RPBE//rev-vdW-DF2 gives O2 adsorbed on the Ir(100) surface (remark: the same calculation in rev-vdW-DF2 missed its lab check on binding energies) a free energy of adsorption with harmonic vibrational contributions at 200 °C and 10 Pa of -0.09 eV, a free energy of adsorption with harmonic vibrational contributions at 300 °C and 10 Pa of 0.16 eV and a free energy of adsorption with harmonic vibrational contributions at 400 °C and 10 Pa of 0.41 eV.
r2SCAN on HSE06 geometries gives a pair made of magnesium-site boron and magnesium-site lithium in B1 MgO (charge -1, spin 1/2, about Cs symmetry, nucleus: Mg with 6 O at 2.04 to 2.14 Å and 1 B at 2.51 Å, 2.51 Å from the atom with the most spin, mean of 2 alike) (remark: the isotropic part lacks core polarization) a ²⁵Mg isotropic hyperfine coupling constant of -3.98 MHz and a ²⁵Mg axial hyperfine parameter b (A∥ = a + 2b) of -0.13 MHz.
HSE06 ΔSCF on r2SCAN+rVV10 geometries gives a surface N atom (bonded to 3 Al, and to Ti of the adsorbate; 0.1 Å above the adsorbate-free surface's top heavy atom) beside the adsorbed product of the step TiCl4 → TiCl3* + Cl* on clean AlN(10-10) surface (coverage 1.08 per nm²) (remark: its lab check passed, but had no case like this; the product may have lower forms) a N 1s BE (vs. E_vac of the adsorbate-free surface, one-point calibration to experiment) of 401.51 eV and a ΔBE(N 1s) vs. the substrate peak of 0.39 eV.
DFT-HSE06 predicts that Al on Ge's site next to Al on Ge's site in rutile GeO2 (space group P42/mnm) (charge 0, spin 1, about Cs symmetry, nucleus: O with 2 Ge at 1.85 to 1.89 Å and 1 Al at 1.89 Å, 2.67 Å from the atom with the most spin, mean of 2 alike) has a principal component of A(¹⁷O) with the smallest absolute value of -0.27 MHz, an intermediate-magnitude principal value of the ¹⁷O hyperfine tensor of 1.70 MHz, a ¹⁷O principal hyperfine coupling constant (largest in magnitude) of -6.92 MHz and a core-polarization contribution to the ¹⁷O isotropic hyperfine coupling constant of 2.65 MHz.